Simulation summary

Within DFT-r2SCAN, tetragonal HfTiCu3 (space group P4/nmm) is found to have an enthalpy of formation of -0.13 eV atom⁻¹.
MgNi6As2P2 (space group Amm2) was studied in DFT-PBEsol, where its enthalpy of formation equals -0.49 eV atom⁻¹.
monoclinic In2Ga3Al2N7 (space group Cm) was studied in DFT-HSE06, where its enthalpy of formation equals -0.58 eV atom⁻¹.
Within DFT-HSE06, trigonal MnSbTe (space group P3m1) (remark: doubtful: it includes the strain energy of another functional's geometry) is found to have an enthalpy of formation of -0.05 eV atom⁻¹.
tetragonal Mo2Rh12SnGe (space group I4/mmm) was studied in DFT-PBEsol, where its enthalpy of formation equals -0.29 eV atom⁻¹.
Within DFT (LDA), orthorhombic BaPd5Au7 (space group Imm2) (remark: doubtful: it includes the strain energy of another functional's geometry) is found to have an enthalpy of formation of -0.18 eV atom⁻¹.
NaIn2BiI6 (space group R3) was studied in DFT (LDA), where its enthalpy of formation equals -0.86 eV atom⁻¹.
Within PET-OMAD-S (machine-learned potential), monoclinic ScAl2N3 (space group Cm) is found to have an enthalpy of formation of -1.51 eV atom⁻¹.